Relaxed structures from a DFT study of P on N's site at the perfect basal screw dislocation in GaN (P63mc)

They can include metastable forms and reference structures, such as a clean host or a free molecule. Learned potentials proposed many of the starting structures, and made any amorphous part.

The defect in the dipole's cell (Ga288N287P), relaxed in r2SCAN:
576
Lattice="16.6421 -15.5336 1.5917 16.5744 15.5336 -1.592 0 0 12.7345" pbc="T T T"
N 23.264 7.459 -0.679
Ga 10.369 8.065 -0.626
N 12.209 7.437 -0.473
Ga 21.428 8.099 -0.512
N 21.435 10.05 -0.493
Ga 12.21 10.664 -0.493
N 21.42 4.887 -0.403
Ga 12.221 5.49 -0.417
N 17.738 7.459 -0.406
Ga 15.898 8.091 -0.399
N 15.903 10.04 -0.402
Ga 17.741 10.68 -0.396
N 15.903 4.863 -0.313
Ga 17.738 5.51 -0.323
N 17.74 12.63 -0.321
Ga 15.901 13.264 -0.296
N 12.204 2.26 -0.184
Ga 21.385 2.939 -0.245
N 17.719 2.275 -0.136
Ga 15.888 2.914 -0.146
N 15.92 -0.318 0.136
Ga 17.746 0.329 0.111
N 21.388 -0.319 0.208
Ga 12.239 0.315 0.181
N 3.865 2.275 0.21
Ga 29.764 2.942 0.223
N 17.766 -2.902 0.32
Ga 15.927 -2.268 0.297
Ga 23.169 0.372 0.263
N 12.245 -2.917 0.39
Ga 21.45 -2.271 0.413
N 10.43 -0.325 0.378
N 25.973 2.308 0.413
Ga 10.413 -2.269 0.534
Ga 23.302 -4.851 0.646
N 23.285 -2.897 0.622
Ga 7.61 2.899 0.56
N 7.613 4.847 0.608
Ga 26.05 5.492 0.638
N 10.404 -5.496 0.657
N 27.019 -5.523 0.942
Ga 6.701 -4.846 0.942
N 9.428 7.433 0.949
Ga 24.202 8.091 0.891
N 6.692 -2.892 0.967
Ga 27.014 -2.271 1.048
N 24.21 4.879 0.994
Ga 9.443 5.482 0.963
Ga 24.185 2.937 1.057
N 20.499 7.467 1.095
Ga 13.135 8.084 1.122
N 13.139 10.033 1.105
Ga 20.505 10.682 1.116
N 28.851 -2.917 1.195
Ga 4.857 -2.27 1.177
N 9.393 2.245 1.242
N 13.148 4.855 1.198
Ga 20.495 5.52 1.192
N 14.975 7.452 1.192
Ga 18.66 8.098 1.179
N 18.665 10.047 1.187
Ga 14.976 10.675 1.19
N 27.045 -0.326 1.299
Ga 6.649 0.348 1.318
N 18.66 4.876 1.275
Ga 14.981 5.502 1.264
N 14.976 12.624 1.277
Ga 18.662 13.268 1.279
N 4.844 -0.32 1.393
Ga 28.857 0.326 1.427
N 20.46 2.282 1.391
Ga 13.134 2.909 1.398
Ga 18.637 2.926 1.435
N 32.565 -0.321 1.476
Ga 1.169 0.33 1.49
N 14.966 2.269 1.461
N 15.019 -13.256 1.738
N 18.663 -0.315 1.733
Ga 14.995 0.321 1.71
Ga 18.686 -12.61 1.756
N 13.172 -0.324 1.788
Ga 20.479 0.346 1.752
N 28.811 2.273 1.79
Ga 4.798 2.925 1.841
N 18.7 -10.66 1.914
Ga 15.023 -10.02 1.928
N 15.006 -2.909 1.905
Ga 18.684 -2.266 1.905
N 13.187 -10.652 2.003
Ga 20.536 -10.021 1.998
N 15.012 -8.073 1.995
Ga 18.695 -7.437 2.008
N 18.695 -5.488 1.997
Ga 15.008 -4.858 1.994
N 20.521 -2.902 2.005
Ga 13.169 -2.273 1.955
N 24.302 -0.302 1.994
Ga 9.447 0.317 1.961
N 6.592 2.24 2.025
Ga 26.985 2.925 1.989
N 20.533 -8.073 2.092
Ga 13.168 -7.445 2.064
N 13.171 -5.497 2.077
Ga 20.534 -4.854 2.067
N 9.464 -8.088 2.241
N 9.464 -2.905 2.167
Ga 24.245 -2.257 2.214
N 26.994 4.863 2.199
Ga 6.663 5.486 2.188
Ga 24.235 -7.454 2.295
N 24.241 -5.5 2.258
Ga 9.473 -4.855 2.261
N 7.635 -5.488 2.512
Ga 26.079 -4.865 2.509
Ga 7.642 -2.256 2.548
N 23.266 7.455 2.506
N 26.066 -2.915 2.599
N 10.389 4.845 2.594
Ga 23.266 5.505 2.597
Ga 10.365 8.077 2.551
N 12.207 7.446 2.706
Ga 21.429 8.098 2.672
N 21.436 10.049 2.691
Ga 12.212 10.664 2.692
N 3.925 -2.9 2.768
Ga 29.781 -2.27 2.818
N 7.69 -0.313 2.759
N 23.193 2.254 2.762
Ga 10.378 2.903 2.832
N 21.426 4.883 2.781
Ga 12.22 5.496 2.765
N 17.737 7.46 2.777
Ga 15.897 8.092 2.784
N 15.901 10.041 2.78
Ga 17.739 10.681 2.787
Ga 26.057 0.319 2.865
Ga 21.394 2.934 2.942
N 15.903 4.865 2.87
Ga 17.737 5.511 2.861
N 17.737 12.631 2.862
Ga 15.898 13.266 2.886
N 29.798 -0.321 2.998
Ga 3.911 0.339 3.034
N 12.204 2.259 2.999
N 17.718 2.276 3.049
Ga 15.887 2.916 3.038
N 2.091 -0.316 3.054
Ga 31.62 0.324 3.074
N 17.768 -13.257 3.328
Ga 15.938 -12.613 3.343
N 15.918 -0.319 3.321
Ga 17.742 0.33 3.297
N 21.44 -0.317 3.376
Ga 12.239 0.315 3.365
Ga 23.245 0.355 3.433
N 3.866 2.274 3.394
Ga 29.746 2.914 3.393
N 15.943 -10.664 3.506
Ga 17.778 -10.022 3.512
N 17.763 -2.903 3.504
Ga 15.925 -2.268 3.482
N 21.464 -10.659 3.59
Ga 12.253 -10.024 3.616
N 17.772 -8.074 3.593
Ga 15.932 -7.439 3.587
N 15.932 -5.491 3.588
Ga 17.77 -4.853 3.58
N 12.245 -2.918 3.574
Ga 21.457 -2.27 3.592
N 10.43 -0.326 3.562
N 25.997 2.246 3.578
N 12.239 -8.077 3.666
Ga 21.465 -7.443 3.697
N 21.468 -5.491 3.673
Ga 12.244 -4.865 3.675
Ga 10.413 -2.269 3.717
Ga 7.611 2.899 3.742
Ga 10.397 -7.448 3.818
N 10.404 -5.497 3.841
Ga 23.307 -4.851 3.826
N 23.294 -2.894 3.796
N 7.613 4.847 3.79
Ga 26.048 5.496 3.828
N 23.301 -8.095 3.865
N 27.014 -5.506 4.113
Ga 6.702 -4.846 4.125
Ga 9.443 5.482 4.143
N 9.428 7.433 4.126
Ga 24.201 8.092 4.075
N 6.693 -2.892 4.15
Ga 27.024 -2.284 4.227
Ga 24.208 2.91 4.233
N 24.217 4.859 4.176
N 20.499 7.465 4.278
Ga 13.135 8.083 4.305
N 13.14 10.032 4.289
Ga 20.506 10.682 4.299
N 28.858 -2.922 4.383
Ga 4.858 -2.27 4.36
N 27.058 -0.341 4.391
N 9.393 2.244 4.425
N 13.147 4.855 4.379
Ga 14.981 5.501 4.448
Ga 20.497 5.517 4.374
N 14.975 7.451 4.376
Ga 18.66 8.097 4.362
N 18.666 10.046 4.369
Ga 14.977 10.674 4.374
Ga 6.651 0.349 4.501
N 18.662 4.874 4.458
N 14.978 12.623 4.462
Ga 18.664 13.268 4.46
N 4.847 -0.32 4.575
N 32.546 -0.318 4.645
Ga 28.862 0.313 4.606
N 14.966 2.269 4.644
N 20.464 2.277 4.57
Ga 13.134 2.909 4.58
Ga 18.641 2.923 4.617
Ga 1.157 0.329 4.668
N 15.006 -13.26 4.916
Ga 18.687 -12.611 4.94
N 18.677 -0.316 4.908
Ga 14.995 0.321 4.895
Ga 20.499 0.339 4.92
N 13.172 -0.324 4.972
N 28.812 2.261 4.976
Ga 4.799 2.925 5.024
N 18.701 -10.661 5.097
Ga 15.017 -10.028 5.11
N 15.006 -2.909 5.09
Ga 13.169 -2.272 5.139
Ga 18.688 -2.266 5.086
Ga 9.447 0.317 5.145
N 13.181 -10.672 5.181
Ga 20.537 -10.021 5.181
N 15.009 -8.078 5.179
Ga 13.168 -7.444 5.25
Ga 18.695 -7.438 5.191
N 18.696 -5.488 5.179
Ga 15.008 -4.857 5.178
Ga 20.536 -4.856 5.248
N 20.525 -2.904 5.184
N 24.286 -0.31 5.17
N 6.593 2.24 5.208
Ga 26.987 2.908 5.164
N 20.534 -8.074 5.274
N 13.171 -5.496 5.261
N 9.463 -8.086 5.426
N 24.239 -5.501 5.44
Ga 9.472 -4.854 5.445
N 9.464 -2.904 5.351
Ga 24.244 -2.262 5.395
N 26.993 4.851 5.38
Ga 6.663 5.483 5.371
Ga 24.234 -7.456 5.477
N 7.635 -5.488 5.696
Ga 26.078 -4.868 5.687
Ga 7.642 -2.255 5.732
N 23.266 7.449 5.687
Ga 10.368 8.064 5.729
N 26.065 -2.919 5.771
N 10.388 4.845 5.777
Ga 23.268 5.496 5.777
N 7.691 -0.312 5.944
Ga 26.051 0.31 5.928
N 23.196 2.25 5.944
Ga 12.22 5.49 5.947
N 12.208 7.437 5.887
Ga 21.43 8.095 5.855
N 21.436 10.047 5.875
Ga 12.211 10.661 5.876
N 3.926 -2.901 5.95
Ga 29.782 -2.273 6.007
Ga 10.377 2.903 6.015
N 21.427 4.879 5.964
Ga 17.738 5.509 6.044
N 17.738 7.458 5.96
Ga 15.899 8.09 5.967
N 15.904 10.039 5.962
Ga 17.742 10.68 5.97
N 17.743 12.629 6.044
Ga 21.397 2.929 6.122
N 15.904 4.862 6.052
Ga 15.906 13.264 6.067
N 2.093 -0.316 6.228
N 29.795 -0.324 6.181
Ga 3.913 0.339 6.213
N 12.203 2.26 6.182
N 17.721 2.274 6.23
Ga 15.89 2.914 6.22
Ga 31.619 0.321 6.254
N 17.763 -13.258 6.509
Ga 15.932 -12.617 6.521
N 15.924 -0.318 6.502
Ga 12.239 0.315 6.548
Ga 17.752 0.328 6.477
N 21.428 -0.321 6.552
Ga 23.229 0.35 6.611
N 3.866 2.274 6.576
Ga 29.751 2.913 6.573
N 15.942 -10.667 6.687
Ga 17.777 -10.023 6.694
N 17.767 -2.903 6.687
Ga 15.928 -2.267 6.664
N 10.43 -0.325 6.746
N 21.464 -10.659 6.774
Ga 12.253 -10.032 6.796
N 12.239 -8.081 6.849
N 17.772 -8.074 6.776
Ga 15.933 -7.44 6.769
N 15.934 -5.491 6.77
Ga 17.772 -4.853 6.763
N 12.245 -2.916 6.757
Ga 21.456 -2.273 6.774
N 25.992 2.237 6.762
Ga 21.464 -7.445 6.88
N 21.465 -5.493 6.856
Ga 12.244 -4.861 6.857
Ga 10.413 -2.268 6.902
Ga 7.611 2.899 6.926
N 23.299 -8.099 7.045
Ga 10.399 -7.443 7.001
N 10.405 -5.494 7.024
Ga 23.304 -4.857 7.008
N 23.292 -2.901 6.975
N 7.612 4.848 6.974
Ga 26.047 5.507 7.005
N 27.019 -5.523 7.284
Ga 6.7 -4.844 7.309
N 6.692 -2.89 7.334
Ga 9.443 5.482 7.328
N 9.429 7.434 7.311
Ga 24.199 8.094 7.256
Ga 27.017 -2.285 7.403
Ga 24.206 2.913 7.417
N 24.218 4.862 7.36
Ga 4.856 -2.27 7.543
N 27.037 -0.338 7.476
N 20.499 7.463 7.461
Ga 13.139 8.069 7.484
Ga 18.66 8.096 7.545
N 13.148 10.013 7.463
Ga 20.505 10.682 7.482
N 28.854 -2.923 7.571
N 9.393 2.245 7.609
N 13.147 4.855 7.564
N 18.662 4.872 7.641
Ga 14.983 5.497 7.631
Ga 20.497 5.515 7.557
N 14.979 7.446 7.559
N 18.665 10.046 7.554
Ga 14.981 10.671 7.555
N 14.986 12.62 7.642
Ga 18.663 13.268 7.645
Ga 6.649 0.349 7.686
N 4.844 -0.319 7.759
N 32.572 -0.32 7.81
Ga 1.173 0.33 7.843
Ga 28.845 0.317 7.789
N 14.966 2.269 7.827
N 20.465 2.275 7.752
Ga 13.134 2.908 7.764
Ga 18.642 2.922 7.8
N 15.009 -13.262 8.099
Ga 18.687 -12.61 8.12
N 18.679 -0.316 8.092
Ga 14.997 0.321 8.076
Ga 20.504 0.337 8.105
N 13.174 -0.324 8.155
N 28.815 2.269 8.158
Ga 4.797 2.924 8.207
N 18.701 -10.66 8.279
Ga 15.02 -10.026 8.291
N 15.008 -2.907 8.272
Ga 13.17 -2.272 8.322
Ga 18.69 -2.266 8.27
N 24.209 -0.308 8.319
Ga 9.446 0.317 8.329
Ga 27.004 2.961 8.329
N 13.186 -10.671 8.36
Ga 20.537 -10.022 8.364
N 15.01 -8.077 8.361
Ga 13.171 -7.438 8.429
Ga 18.696 -7.437 8.374
N 13.173 -5.492 8.443
N 18.697 -5.488 8.363
Ga 15.01 -4.855 8.36
Ga 20.537 -4.855 8.433
N 20.528 -2.903 8.369
N 6.592 2.241 8.392
N 20.534 -8.074 8.458
N 9.464 -2.904 8.534
N 27.01 4.893 8.549
N 9.461 -8.078 8.606
N 24.226 -5.518 8.622
Ga 9.472 -4.854 8.629
Ga 24.242 -2.271 8.576
Ga 6.662 5.48 8.556
Ga 24.228 -7.467 8.66
N 7.633 -5.487 8.879
Ga 26.067 -4.911 8.852
N 26.05 -2.977 8.92
Ga 7.641 -2.256 8.916
Ga 25.922 0.425 8.898
N 23.265 7.455 8.869
Ga 10.365 8.068 8.919
N 10.388 4.846 8.961
Ga 23.264 5.504 8.96
Ga 21.429 8.098 9.038
N 3.925 -2.9 9.135
N 7.69 -0.312 9.127
N 23.188 2.242 9.134
N 21.424 4.879 9.147
Ga 12.22 5.493 9.132
N 12.209 7.443 9.074
N 17.738 7.458 9.144
N 15.902 10.038 9.148
N 21.435 10.049 9.058
Ga 12.234 10.616 9.059
Ga 29.789 -2.277 9.192
Ga 10.378 2.903 9.199
N 15.904 4.861 9.236
Ga 17.738 5.508 9.227
Ga 15.898 8.088 9.151
Ga 17.74 10.68 9.154
N 17.74 12.631 9.229
N 29.86 -0.323 9.329
Ga 21.394 2.926 9.307
Ga 15.902 13.266 9.253
N 2.089 -0.315 9.416
Ga 3.911 0.339 9.4
Ga 31.666 0.327 9.413
N 12.203 2.26 9.366
N 17.72 2.274 9.413
Ga 15.889 2.913 9.404
N 17.768 -13.257 9.691
Ga 15.939 -12.611 9.7
N 15.922 -0.318 9.685
N 21.427 -0.321 9.747
Ga 12.24 0.315 9.731
Ga 17.749 0.328 9.658
Ga 29.766 2.949 9.741
Ga 15.928 -2.267 9.848
Ga 23.238 0.343 9.844
N 3.865 2.274 9.76
N 15.944 -10.663 9.869
Ga 17.779 -10.022 9.877
Ga 17.772 -4.852 9.946
N 12.246 -2.917 9.941
N 17.767 -2.903 9.869
N 10.43 -0.325 9.929
N 25.967 2.366 9.878
N 21.462 -10.661 9.958
Ga 12.264 -10.007 9.97
N 12.244 -8.064 10.029
N 17.773 -8.073 9.959
Ga 15.934 -7.437 9.952
N 15.934 -5.489 9.953
N 21.466 -5.492 10.041
Ga 12.244 -4.864 10.042
Ga 21.459 -2.271 9.961
Ga 21.464 -7.444 10.065
Ga 10.413 -2.269 10.085
Ga 7.611 2.899 10.11
N 23.298 -8.103 10.233
Ga 10.398 -7.446 10.186
N 10.404 -5.494 10.208
Ga 23.307 -4.855 10.194
N 23.298 -2.898 10.162
N 7.612 4.848 10.159
Ga 26.05 5.49 10.193
Ga 24.202 8.09 10.441
N 27.011 -5.512 10.482
Ga 6.701 -4.845 10.493
N 6.692 -2.891 10.518
N 24.205 4.885 10.547
Ga 9.443 5.482 10.513
N 9.428 7.435 10.499
Ga 27.011 -2.497 10.58
Ga 24.201 2.939 10.584
N 20.499 7.466 10.644
N 28.889 -2.985 10.747
Ga 4.857 -2.27 10.727
P 26.979 -0.271 10.741
N 13.147 4.855 10.748
Ga 20.495 5.518 10.739
N 14.979 7.446 10.744
Ga 13.139 8.07 10.679
Ga 18.66 8.097 10.729
N 13.147 10.013 10.668
N 18.665 10.047 10.737
Ga 14.979 10.672 10.742
Ga 20.504 10.683 10.666
N 9.393 2.245 10.793
N 18.66 4.874 10.825
Ga 14.983 5.498 10.815
N 14.979 12.623 10.829
Ga 18.662 13.268 10.83
N 4.843 -0.319 10.944
Ga 6.649 0.349 10.87
N 20.459 2.277 10.938
Ga 13.134 2.908 10.948
N 32.556 -0.315 11.012
Ga 1.166 0.33 11.035
Ga 29.066 0.408 10.979
N 14.967 2.269 11.011
Ga 18.637 2.924 10.984
N 15.018 -13.256 11.278
Ga 18.686 -12.61 11.305
N 13.173 -0.324 11.338
N 18.668 -0.317 11.276
Ga 14.996 0.321 11.26
Ga 20.487 0.34 11.287
N 28.864 2.332 11.347
Ga 4.797 2.925 11.391
N 18.7 -10.66 11.464
N 13.19 -10.647 11.536
Ga 15.026 -10.018 11.475
Ga 20.536 -10.021 11.548
N 15.013 -8.071 11.545
N 18.696 -5.487 11.547
Ga 15.01 -4.856 11.544
N 15.008 -2.908 11.455
Ga 13.17 -2.272 11.506
Ga 18.688 -2.266 11.454
Ga 9.447 0.317 11.512
Ga 26.988 2.891 11.497
N 20.534 -8.073 11.643
Ga 13.171 -7.441 11.617
Ga 18.696 -7.437 11.558
N 13.172 -5.494 11.629
Ga 20.537 -4.855 11.617
N 20.526 -2.903 11.553
N 24.191 -0.319 11.587
N 6.592 2.24 11.576
N 9.464 -2.905 11.718
N 26.997 4.847 11.745
Ga 6.663 5.483 11.742
N 9.464 -8.087 11.792
Ga 24.227 -7.466 11.846
N 24.225 -5.516 11.81
Ga 9.472 -4.854 11.813
Ga 24.239 -2.254 11.776
N 7.634 -5.489 12.062
Ga 26.063 -4.912 12.081
Ga 7.642 -2.256 12.1
N 10.388 4.845 12.145
Ga 23.26 5.509 12.146
N 26.042 -2.976 12.178
N 3.925 -2.9 12.319
N 7.69 -0.312 12.311
N 23.183 2.266 12.32
Ga 29.78 -2.275 12.364
Ga 10.377 2.903 12.383
N 2.088 -0.315 12.603
N 29.844 -0.32 12.578
Ga 3.91 0.339 12.584
Ga 31.658 0.328 12.642
Ga 25.925 0.413 12.61
N 17.766 -13.257 12.876
Ga 15.935 -12.612 12.889
N 15.942 -10.663 13.055
N 21.463 -10.659 13.142
Ga 17.778 -10.022 13.062
N 17.773 -8.073 13.144
Ga 15.935 -7.436 13.137
N 15.934 -5.488 13.138
Ga 17.772 -4.852 13.131
Ga 12.253 -10.033 13.161
N 12.241 -8.081 13.214
Ga 21.464 -7.444 13.249
N 21.464 -5.492 13.227
Ga 12.244 -4.864 13.226
N 23.299 -8.099 13.42
Ga 10.399 -7.448 13.369
